First-principles data

Al2SiO5 glass, one Ne atom, most stable site in a single supercell, center 2.62 Å from the nearest unperturbed host atom, shortest guest–host distance d(Ne–O) = 2.66 Å, static by r²SCAN+rVV10 (remark: a learned potential made the glass) -> highest harmonic vibrational wavenumber of the guest in the rigid glass 160 1/cm, harmonic wavenumber ν̃ of the 2nd highest guest mode in a rigid glass matrix 80 1/cm, harmonic wavenumber ν̃ of the 3rd highest guest mode in a rigid glass matrix 50 1/cm
amorphous Nb2O5, one H2O molecule, at one cell's lowest site, centred 1.66 Å from the nearest atom of the undisturbed glass, closest contact H to O 1.54 Å, at rest by r²SCAN+rVV10 (remark: a learned potential made the glass; bonds of the glass change; for the intact gas, which may also react with the glass; counted from a lower form of the glass) -> 7th highest guest harmonic frequency in the frozen-host approximation 490 1/cm, 8th highest guest harmonic frequency in the frozen-host approximation 290 1/cm, 9th highest guest harmonic frequency in the frozen-host approximation 150 1/cm
TiSi2O6 glass, one NO molecule, most stable site in a single supercell, center 2.58 Å from the nearest unperturbed host atom, shortest guest–host distance d(N–Ti) = 2.45 Å, static by r²SCAN+rVV10 (remark: a learned potential made the glass; the search can miss sites where the gas takes an electron or reacts) -> highest harmonic vibrational wavenumber of the guest in the rigid glass 1990 1/cm, harmonic wavenumber ν̃ of the 2nd highest guest mode in a rigid glass matrix 230 1/cm, harmonic wavenumber ν̃ of the 3rd highest guest mode in a rigid glass matrix 220 1/cm, 4th highest guest harmonic frequency in the frozen-host approximation 180 1/cm, 5th highest guest harmonic frequency in the frozen-host approximation 140 1/cm, 6th highest guest harmonic frequency in the frozen-host approximation 110 1/cm
amorphous Hf2Si2O5N2, one Ar atom, at one cell's lowest site, centred 2.68 Å from the nearest atom of the undisturbed glass, closest contact Ar to O 2.84 Å, at rest by r²SCAN+rVV10 (remark: a learned potential made the glass) -> highest harmonic vibrational wavenumber of the guest in the rigid glass 160 1/cm, harmonic wavenumber ν̃ of the 2nd highest guest mode in a rigid glass matrix 120 1/cm, harmonic wavenumber ν̃ of the 3rd highest guest mode in a rigid glass matrix 80 1/cm
As2Se3 glass, one triplet O2 molecule, transition state with closest guest–host pair O···As at 2.83 Å, in one cell's bottleneck centred 2.22 Å from the nearest atom of the glass without the guest by r²SCAN+rVV10 (remark: a learned potential made the glass; the search can miss sites where the gas takes an electron or reacts; what the saddle joins is unconfirmed; one of the path's saddles is unconfirmed, so the barrier may be too low; the top is approximate, as no saddle converged) -> highest harmonic vibrational wavenumber of the guest in the rigid glass 1480 1/cm, harmonic wavenumber ν̃ of the 2nd highest guest mode in a rigid glass matrix 160 1/cm, harmonic wavenumber ν̃ of the 3rd highest guest mode in a rigid glass matrix 140 1/cm, 4th highest guest harmonic frequency in the frozen-host approximation 130 1/cm, 5th highest guest harmonic frequency in the frozen-host approximation 100 1/cm
MgSiO3 glass, one He atom, at one cell's bottleneck, in a ring of 2 Mg, 3 Si and 5 O atoms, centred 1.75 Å from the nearest atom of the undisturbed glass, closest contact He to O 2.10 Å, at the transition state by r²SCAN+rVV10 (remark: a learned potential made the glass) -> highest harmonic vibrational wavenumber of the guest in the rigid glass 710 1/cm, harmonic wavenumber ν̃ of the 2nd highest guest mode in a rigid glass matrix 510 1/cm
boron-doped amorphous silica (4 B per 15 Si, Si30B8O72 supercell), one HF molecule, at one cell's bottleneck, in a ring of 8 Si and 8 O atoms, centred 2.22 Å from the nearest atom of the undisturbed glass, closest contact H to O 1.70 Å, at the transition state by r²SCAN+rVV10 (remark: the glass is a bond-switching model) -> highest harmonic vibrational wavenumber of the guest in the rigid glass 3590 1/cm, harmonic wavenumber ν̃ of the 2nd highest guest mode in a rigid glass matrix 780 1/cm, harmonic wavenumber ν̃ of the 3rd highest guest mode in a rigid glass matrix 630 1/cm, 4th highest guest harmonic frequency in the frozen-host approximation 260 1/cm, 5th highest guest harmonic frequency in the frozen-host approximation 150 1/cm
Zr2Al2O7 glass, one N2 molecule, at one cell's bottleneck, in a ring of 3 Al, 2 Zr and 5 O atoms, centred 1.27 Å from the nearest atom of the undisturbed glass, closest contact N to O 2.07 Å, at the transition state by r²SCAN+rVV10 (remark: a learned potential made the glass; bonds of the glass change; for the intact gas, which may also react with the glass; the gas is partly an ion, which semilocal DFT favours; one of the path's saddles is unconfirmed, so the barrier may be too low; a lower path may be missing) -> highest harmonic vibrational wavenumber of the guest in the rigid glass 2240 1/cm, harmonic wavenumber ν̃ of the 2nd highest guest mode in a rigid glass matrix 410 1/cm, harmonic wavenumber ν̃ of the 3rd highest guest mode in a rigid glass matrix 380 1/cm, 4th highest guest harmonic frequency in the frozen-host approximation 310 1/cm, 5th highest guest harmonic frequency in the frozen-host approximation 250 1/cm
WO3 glass, one N2 molecule, most stable site in a single supercell, center 3.02 Å from the nearest unperturbed host atom, shortest guest–host distance d(N–W) = 2.62 Å, static by r²SCAN+rVV10 (remark: a learned potential made the glass; its cells are open ones, with large voids) -> highest harmonic vibrational wavenumber of the guest in the rigid glass 2510 1/cm, harmonic wavenumber ν̃ of the 2nd highest guest mode in a rigid glass matrix 230 1/cm, harmonic wavenumber ν̃ of the 3rd highest guest mode in a rigid glass matrix 180 1/cm, 4th highest guest harmonic frequency in the frozen-host approximation 120 1/cm, 5th highest guest harmonic frequency in the frozen-host approximation 80 1/cm, 6th highest guest harmonic frequency in the frozen-host approximation 60 1/cm
InGaZnO4 glass, one Ar atom, most stable site in a single supercell, center 1.12 Å from the nearest unperturbed host atom, shortest guest–host distance d(Ar–O) = 2.69 Å, static by r²SCAN+rVV10 (remark: a learned potential made the glass; bonds of the glass change) -> highest harmonic vibrational wavenumber of the guest in the rigid glass 210 1/cm, harmonic wavenumber ν̃ of the 2nd highest guest mode in a rigid glass matrix 180 1/cm, harmonic wavenumber ν̃ of the 3rd highest guest mode in a rigid glass matrix 110 1/cm
SiOₓ glass (x = 1.5, simulated as Si44O66), one NH3 molecule, at one cell's bottleneck, in a ring of 8 Si and 7 O atoms, centred 1.72 Å from the nearest atom of the undisturbed glass, closest contact H to O 1.90 Å, at the transition state by r²SCAN+rVV10 (remark: the glass is a bond-switching model; for the intact gas, which may also react with the glass) -> highest harmonic vibrational wavenumber of the guest in the rigid glass 3520 1/cm, harmonic wavenumber ν̃ of the 2nd highest guest mode in a rigid glass matrix 3470 1/cm, harmonic wavenumber ν̃ of the 3rd highest guest mode in a rigid glass matrix 3390 1/cm, 4th highest guest harmonic frequency in the frozen-host approximation 1630 1/cm, 5th highest guest harmonic frequency in the frozen-host approximation 1600 1/cm, 6th highest guest harmonic frequency in the frozen-host approximation 1330 1/cm
Sc2O3 glass, one N2 molecule, at one cell's bottleneck, in a ring of 4 Sc and 4 O atoms, centred 1.6 Å from the nearest atom of the undisturbed glass, closest contact N to O 2.10 Å, at the transition state by r²SCAN+rVV10 (remark: a learned potential made the glass; bonds of the glass change; for the intact gas, which may also react with the glass; a lower path may be missing) -> highest harmonic vibrational wavenumber of the guest in the rigid glass 2190 1/cm, harmonic wavenumber ν̃ of the 2nd highest guest mode in a rigid glass matrix 460 1/cm, harmonic wavenumber ν̃ of the 3rd highest guest mode in a rigid glass matrix 450 1/cm, 4th highest guest harmonic frequency in the frozen-host approximation 360 1/cm, 5th highest guest harmonic frequency in the frozen-host approximation 290 1/cm
Na2Si2O5 glass, one H2O molecule, at one cell's bottleneck, in a ring of 4 Na, 2 Si and 6 O atoms, centred 1.45 Å from the nearest atom of the undisturbed glass, closest contact H to O 1.53 Å, at the transition state by r²SCAN+rVV10 (remark: a learned potential made the glass; bonds of the glass change; for the intact gas, which may also react with the glass; a lower path may be missing) -> highest harmonic vibrational wavenumber of the guest in the rigid glass 3790 1/cm, harmonic wavenumber ν̃ of the 2nd highest guest mode in a rigid glass matrix 2830 1/cm, harmonic wavenumber ν̃ of the 3rd highest guest mode in a rigid glass matrix 1570 1/cm, 4th highest guest harmonic frequency in the frozen-host approximation 990 1/cm, 5th highest guest harmonic frequency in the frozen-host approximation 660 1/cm, 6th highest guest harmonic frequency in the frozen-host approximation 590 1/cm
LaAlO3 glass, one H2 molecule, most stable site in a single supercell, center 2.38 Å from the nearest unperturbed host atom, shortest guest–host distance d(H–O) = 2.18 Å, static by r²SCAN+rVV10 (remark: a learned potential made the glass; a lower site may be missing) -> highest harmonic vibrational wavenumber of the guest in the rigid glass 4060 1/cm, harmonic wavenumber ν̃ of the 2nd highest guest mode in a rigid glass matrix 980 1/cm, harmonic wavenumber ν̃ of the 3rd highest guest mode in a rigid glass matrix 770 1/cm, 4th highest guest harmonic frequency in the frozen-host approximation 630 1/cm, 5th highest guest harmonic frequency in the frozen-host approximation 380 1/cm, 6th highest guest harmonic frequency in the frozen-host approximation 270 1/cm
Si4O5N2 glass, one H2O molecule, at one cell's bottleneck, in a ring of 7 Si, 3 N and 4 O atoms, centred 2.07 Å from the nearest atom of the undisturbed glass, closest contact H to O 1.73 Å, at the transition state by r²SCAN+rVV10 (remark: a learned potential made the glass; for the intact gas, which may also react with the glass; a lower path may be missing) -> highest harmonic vibrational wavenumber of the guest in the rigid glass 3670 1/cm, harmonic wavenumber ν̃ of the 2nd highest guest mode in a rigid glass matrix 3590 1/cm, harmonic wavenumber ν̃ of the 3rd highest guest mode in a rigid glass matrix 1670 1/cm, 4th highest guest harmonic frequency in the frozen-host approximation 730 1/cm, 5th highest guest harmonic frequency in the frozen-host approximation 660 1/cm, 6th highest guest harmonic frequency in the frozen-host approximation 430 1/cm
Al3O3N glass, one triplet O2 molecule, most stable site in a single supercell, center 2.18 Å from the nearest unperturbed host atom, shortest guest–host distance d(O–Al) = 2.16 Å, static by r²SCAN+rVV10 (remark: a learned potential made the glass; the search can miss sites where the gas takes an electron or reacts; the gas is partly an ion, which semilocal DFT favours; another electronic state may be lower) -> highest harmonic vibrational wavenumber of the guest in the rigid glass 1390 1/cm, harmonic wavenumber ν̃ of the 2nd highest guest mode in a rigid glass matrix 360 1/cm, harmonic wavenumber ν̃ of the 3rd highest guest mode in a rigid glass matrix 310 1/cm, 4th highest guest harmonic frequency in the frozen-host approximation 220 1/cm, 5th highest guest harmonic frequency in the frozen-host approximation 170 1/cm, 6th highest guest harmonic frequency in the frozen-host approximation 160 1/cm
CaMgSi2O6 glass, one He atom, most stable site in a single supercell, center 2.9 Å from the nearest unperturbed host atom, shortest guest–host distance d(He–O) = 2.91 Å, static by r²SCAN+rVV10 (remark: a learned potential made the glass) -> highest harmonic vibrational wavenumber of the guest in the rigid glass 140 1/cm, harmonic wavenumber ν̃ of the 2nd highest guest mode in a rigid glass matrix 80 1/cm
amorphous GeS2, one Cl2 molecule, at one cell's bottleneck, centred 2.57 Å from the nearest atom of the undisturbed glass, closest contact Cl to S 2.83 Å, at the transition state by r²SCAN+rVV10 (remark: a learned potential made the glass; for the intact gas, which may also react with the glass) -> highest harmonic vibrational wavenumber of the guest in the rigid glass 470 1/cm, harmonic wavenumber ν̃ of the 2nd highest guest mode in a rigid glass matrix 140 1/cm, harmonic wavenumber ν̃ of the 3rd highest guest mode in a rigid glass matrix 140 1/cm, 4th highest guest harmonic frequency in the frozen-host approximation 110 1/cm, 5th highest guest harmonic frequency in the frozen-host approximation 100 1/cm
amorphous Y2Si2O7, one H2O molecule, at one cell's lowest site, centred 2.55 Å from the nearest atom of the undisturbed glass, closest contact H to O 1.66 Å, at rest by r²SCAN+rVV10 (remark: a learned potential made the glass; for the intact gas, which may also react with the glass) -> 7th highest guest harmonic frequency in the frozen-host approximation 340 1/cm, 8th highest guest harmonic frequency in the frozen-host approximation 300 1/cm, 9th highest guest harmonic frequency in the frozen-host approximation 220 1/cm
amorphous ZrSiO4, one N2 molecule, at one cell's bottleneck, in a ring of 5 Zr, 4 Si and 9 O atoms, centred 1.87 Å from the nearest atom of the undisturbed glass, closest contact N to O 2.45 Å, at the transition state by r²SCAN+rVV10 (remark: a learned potential made the glass; bonds of the glass change) -> highest harmonic vibrational wavenumber of the guest in the rigid glass 2490 1/cm, harmonic wavenumber ν̃ of the 2nd highest guest mode in a rigid glass matrix 300 1/cm, harmonic wavenumber ν̃ of the 3rd highest guest mode in a rigid glass matrix 240 1/cm, 4th highest guest harmonic frequency in the frozen-host approximation 210 1/cm, 5th highest guest harmonic frequency in the frozen-host approximation 130 1/cm
amorphous Y2O3, one N2 molecule, at one cell's lowest site, centred 1.99 Å from the nearest atom of the undisturbed glass, closest contact N to Y 2.56 Å, at rest by r²SCAN+rVV10 (remark: a learned potential made the glass; bonds of the glass change) -> highest harmonic vibrational wavenumber of the guest in the rigid glass 2400 1/cm, harmonic wavenumber ν̃ of the 2nd highest guest mode in a rigid glass matrix 290 1/cm, harmonic wavenumber ν̃ of the 3rd highest guest mode in a rigid glass matrix 260 1/cm, 4th highest guest harmonic frequency in the frozen-host approximation 220 1/cm, 5th highest guest harmonic frequency in the frozen-host approximation 180 1/cm, 6th highest guest harmonic frequency in the frozen-host approximation 150 1/cm
amorphous MgAl2O4, one Ne atom, at one cell's lowest site, centred 2.46 Å from the nearest atom of the undisturbed glass, closest contact Ne to O 2.58 Å, at rest by r²SCAN+rVV10 (remark: a learned potential made the glass) -> highest harmonic vibrational wavenumber of the guest in the rigid glass 250 1/cm, harmonic wavenumber ν̃ of the 2nd highest guest mode in a rigid glass matrix 180 1/cm, harmonic wavenumber ν̃ of the 3rd highest guest mode in a rigid glass matrix 90 1/cm
ZnSnO3 glass, one Ne atom, most stable site in a single supercell, center 2.23 Å from the nearest unperturbed host atom, shortest guest–host distance d(Ne–O) = 2.47 Å, static by r²SCAN+rVV10 (remark: a learned potential made the glass; a lower site may be missing) -> highest harmonic vibrational wavenumber of the guest in the rigid glass 280 1/cm, harmonic wavenumber ν̃ of the 2nd highest guest mode in a rigid glass matrix 200 1/cm, harmonic wavenumber ν̃ of the 3rd highest guest mode in a rigid glass matrix 140 1/cm
amorphous GeSe, one N2 molecule, at one cell's lowest site, centred 2.22 Å from the nearest atom of the undisturbed glass, closest contact N to Ge 2.95 Å, at rest by r²SCAN+rVV10 (remark: a learned potential made the glass; bonds of the glass change) -> highest harmonic vibrational wavenumber of the guest in the rigid glass 2430 1/cm, harmonic wavenumber ν̃ of the 2nd highest guest mode in a rigid glass matrix 190 1/cm, harmonic wavenumber ν̃ of the 3rd highest guest mode in a rigid glass matrix 170 1/cm, 4th highest guest harmonic frequency in the frozen-host approximation 120 1/cm, 5th highest guest harmonic frequency in the frozen-host approximation 100 1/cm, 6th highest guest harmonic frequency in the frozen-host approximation 70 1/cm